{"compound": "Ga₃Se₂S", "space_group": "P3m1", "system": "(0001) in-plane biaxial strain of -0.75%", "method": "TASK", "remark": "doubtful", "electron band mass [m0]": 0.60}
{"compound": "RbGaAsH", "space_group": "P6₃mc", "method": "DFT-r2SCAN", "electron band mass [m0]": 0.10}
{"compound": "Cs₅AuO₂Te", "space_group": "P4/mmm", "system": "uniaxial [001] strain of +1.5%, laterally clamped", "method": "DFT-r2SCAN", "remark": "doubtful", "electron band mass [m0]": 1.06}
{"compound": "C₁₀H₃₄N₄Na₂O₂₂P₄", "space_group": "P-1", "method": "TASK", "remark": "doubtful", "electron band mass [m0]": 9.11}
{"compound": "Ca₄Sn₂S₃O₅", "space_group": "Pm", "method": "WC", "electron band mass [m0]": 0.32}
{"compound": "ilmenite-type ZnSnO3", "space_group": "R-3", "method": "DFT-HSE06", "electron band mass [m0]": 0.24}
{"compound": "orthorhombic beryllium silicon nitride", "method": "TASK", "electron band mass [m0]": 0.46}
{"compound": "Zn₄MnSe₄Te", "space_group": "I-4", "method": "r2SCAN+rVV10", "electron band mass [m0]": 0.12}
{"compound": "Ag₃PS₄ (silver orthothiophosphate)", "space_group": "Pmn2₁", "system": "[010] axis strained uniaxially by -3.6%", "method": "PBEsol+D3", "electron band mass [m0]": 0.22}
{"compound": "Al₃Sc₂In₂N₇", "space_group": "I4/mmm", "system": "biaxially strained by +1.5% in the (001) plane, cell otherwise fixed", "method": "DFT-PBEsol", "electron band mass [m0]": 0.31}
{"compound": "ScInO₃", "space_group": "P6₃/mmc", "method": "LDA (VWN)", "electron band mass [m0]": 0.29}
{"compound": "AlSiO₃", "space_group": "P-31m", "system": "(0001) in-plane biaxial strain of +1.5%", "method": "vdW-DF2", "electron band mass [m0]": 0.46}
{"compound": "alpha-stannous sulfide", "system": "(001) in-plane biaxial strain of +0.8%", "measured": "unstrained SnS (orthorhombic, Pnma): electron mass 0.45 m_e (density-of-states)", "method": "LAK", "electron band mass [m0]": 0.29}
{"compound": "BiCuO2", "space_group": "R-3m", "method": "AM05+U", "electron band mass [m0]": 0.44}
{"compound": "C₄H₂₀Cl₆Ir₂O₆", "space_group": "P-1", "system": "(001) in-plane biaxial strain of +0.8%", "method": "r2SCAN+D3(BJ)-ATM", "remark": "doubtful", "electron band mass [m0]": 4.06}
{"compound": "NaLi₂AcBi₂", "space_group": "P-3m1", "method": "DFT-PBEsol", "remark": "doubtful: the gap is so narrow that the bands may be inverted", "electron band mass [m0]": 0.32}
{"compound": "Mg3ZnSeS2Te", "space_group": "Fmm2", "method": "DFT-r2SCAN", "electron band mass [m0]": 0.23}
{"compound": "Rb₂CaMgSb₂", "space_group": "P-4m2", "system": "[001] axis strained uniaxially by -1%", "method": "DFT-HSE06", "electron band mass [m0]": 0.17}
{"compound": "Sr₂AgSb", "space_group": "Fm-3m", "method": "DFT-r2SCAN", "remark": "doubtful: the gap is so narrow that the bands may be inverted", "electron band mass [m0]": 0.16}
{"compound": "C₂₈H₂₆Pb₂", "space_group": "P-1", "method": "GLLB-SC", "electron band mass [m0]": 2.68}
{"compound": "Pb₂Mg₂SSe₃", "space_group": "P4mm", "system": "(110) in-plane biaxial strain of +1.5%", "method": "SG4", "remark": "doubtful", "electron band mass [m0]": 0.29}
{"compound": "LiGaC₄N₄", "space_group": "P-43m", "method": "DFT-r2SCAN", "electron band mass [m0]": 2.21}
{"compound": "SrMoSe₄", "space_group": "I4₁/amd", "method": "DFT-PBEsol", "electron band mass [m0]": 0.40}
{"compound": "CuZnHgBTe₄", "space_group": "I-4", "method": "DFT-HSE06", "electron band mass [m0]": 0.12}
{"compound": "BaF2", "space_group": "P63/mmc", "system": "at 4 GPa", "method": "DFT-HSE06", "electron band mass [m0]": 0.57}
{"compound": "SnHg₃S₄", "space_group": "P-43m", "method": "HISS", "electron band mass [m0]": 0.54}
{"compound": "NaNCO", "space_group": "Cm", "method": "LDA+U", "electron band mass [m0]": 0.66}
{"compound": "NaLiTlPO₄", "space_group": "I-4", "method": "r2SCAN+D3(BJ)", "electron band mass [m0]": 0.69}
{"compound": "BePbHgSe₃", "space_group": "Cm", "method": "DFT-PBEsol", "electron band mass [m0]": 0.33}
{"compound": "COTe", "space_group": "R3m", "method": "DFT-r2SCAN", "electron band mass [m0]": 1.25}
{"compound": "Na₂ZnGeTe₄", "space_group": "I-4", "method": "DFT-HSE06", "electron band mass [m0]": 1.09}
{"compound": "Al₂TeO₆", "space_group": "P-31m", "system": "biaxially strained by +3% in the (11-20) plane, cell otherwise fixed", "method": "HLE16", "electron band mass [m0]": 0.30}